At the HSE06-D3(BJ)//r²SCAN+rVV10 with a ωB97M-V cluster correction level, the reaction SiH2Cl2(g) → SiHCl2* + H* (dissociative adsorption) at the two atoms of one dimer (bare Si and bare Si) on otherwise H-covered Si(001)-2×1 (2.36 nm² cell) (remark: not checked against measurements) shows an adsorption energy prior to reaction, negative for binding of -0.40 eV and a reaction energy ΔE, separated reactants → product of -2.54 eV.

According to HSE06-D3(BJ)//r²SCAN+rVV10, the etch step (*O)SiF3 + CF4(g) → *OCF3 + SiF4(g) (CF4 breaking the last Si-O back bond; once the site has reacted with 2 HF) on OH-terminated SiO₂(101) (α-cristobalite, single silanols, 4.9 OH nm⁻²) (cell area 1.63 nm²) (remark: not checked against measurements) has a pre-reaction adsorption energy (negative = favorable) of -0.15 eV, a ΣE(isolated products) − ΣE(isolated reactants) of 0.07 eV, a relative energy of the adsorbed product state (separated reactants = 0) of -0.03 eV and an E_des of the gaseous product of 0.10 eV.